Y<sub>2</sub>RbCsO<sub>4</sub> (space group P-6m2, No. 187) by N12 => orientationally averaged electronic relative permittivity ε<sub>r</sub>,∞ 3.776, mean long-wavelength refractive index 1.943, n<sub>e</sub> − n<sub>o</sub> -0.074
Bi<sub>2</sub>HfBa (space group R-3m, No. 166), +2% (0001) biaxial strain by HSE06 => density of states N(E) averaged over approximately E<sub>F</sub> ± 0.2 eV 0.145 states/eV per atom, elastic strain energy 6.300 meV atom⁻¹, average in-plane stress (tensile positive) 1.435 GPa
SnCdNaRbCl<sub>6</sub> (space group R3, No. 146) by vdW-DF3-opt2 => directional harmonic mean hole mass ⟨1/m<sub>h</sub>*⟩⁻¹ 1.202 m0
SnMnSr<sub>2</sub>O<sub>6</sub> (space group I4/m, No. 87), -1.2% (001) biaxial strain by PBEsol+DMFT => maximum PM-phase persistent d-shell moment 2.962 μ_B, highest instantaneous on-site magnetic moment of the d electrons 3.161 μ_B
TaNaLi<sub>2</sub>S<sub>4</sub> (space group P-42m, No. 111), +1.5% (001) biaxial strain by GW (G0W0 from HSE06) => calculated band-gap energy 5.99 eV
K2SbBr5 (space group C2) by PBEsol => wavenumber of the lowest-lying optical phonon at the Brillouin zone centre (negative if imaginary) 11.24 cm-1, orientationally averaged electronic relative permittivity ε<sub>r</sub>,∞ 3.360, mean long-wavelength refractive index 1.833
HfZrPtTe5S (space group Cm) by OFR2 (remark: doubtful: it includes the strain energy of another functional's geometry) => ΔE<sub>mix</sub> vs. Cm HfZrPtS<sub>6</sub> and Cm HfZrPtTe<sub>6</sub> 36.27 meV atom⁻¹
tungsten mononitride (WN) (space group Pm-3m, No. 221), -1% (001) biaxial strain by r2SCAN => density of states N(E) averaged over approximately E<sub>F</sub> ± 0.2 eV 0.253 states/eV per atom, unscreened plasma energy averaged over polarisation directions 5.612 eV, unscreened plasma energy in the basal plane 5.620 eV, c-axis unscreened plasma energy 5.597 eV, product of resistivity and electron mean free path, averaged over directions 11.61 10⁻¹⁶ Ω m², (ρλ)_ab 11.54 10⁻¹⁶ Ω m²